Computed values

According to PBE, the hcp nickel(0001) surface (P6$_{3}$/mmc) (film 6.1 angstroms in thickness) has a magnetic moment of 0.66 μB per atom.

At the r2SCAN level, a (001)-oriented slab of MoNi (thickness ≈ 11 Å, indexed as {001} in the underlying tetragonal cell, Mn substituted for the outermost Mo) shows a magnetic moment of 1.23 μB per atom.